Computed values

According to r2SCAN+rVV10, a full inhibitor layer of trimethoxy(propyl)silane (bound by Si(nPr)(OMe)3 → SiC6H15O3* + ½ H2) on clean Pt(111) surface (1.67 nm² supercell, coverage of 1.8 molecules/nm²) (remark: this method missed its lab check on layers' densities and losses) has a mean reaction energy per molecule of -1.10 eV and a reaction energy of putting back the most weakly held molecule of -0.97 eV.

According to RPBE//r2SCAN+rVV10, a full inhibitor layer of butylphosphonic acid (bound by BuPO3H2 → PC4H10O3* + ½ H2) on bare Cu(111) (1.48 nm² cell, 5.4 molecules per nm²) (remark: r2SCAN+rVV10 missed its lab check on layers' densities and losses) has a mean reaction energy per molecule of 0.65 eV and a reaction energy of putting back the most weakly held molecule of 2.15 eV.

According to HSE06-D3(BJ)//r2SCAN+rVV10, a full inhibitor layer of bis(dimethylamino)dimethylsilane (bound by SiMe2(NMe2)2 + H* → SiC4H12N* + C2H7N) on β-Si3N4(0001) with 6.0 OH and 6.0 NH per nm² (1.50 nm² cell, 2.0 molecules per nm²) (remark: r2SCAN+rVV10 missed its lab check on layers' densities and losses; the slab has a lower form) has a mean reaction energy per molecule of -1.22 eV and a reaction energy of putting back the most weakly held molecule of -1.39 eV.

According to rev-vdW-DF2//r2SCAN+rVV10, a full inhibitor layer of N,N-dimethylaniline (bound by PhNMe2 → C8H10N* + ½ H2) on clean (100)-oriented TiN surface (1.78 nm² supercell, coverage of 2.2 molecules/nm²) (remark: r2SCAN+rVV10 missed its lab check on layers' densities and losses; its electronic state is in doubt) has a mean reaction energy per molecule of -0.57 eV and a reaction energy of putting back the most weakly held molecule of -0.80 eV.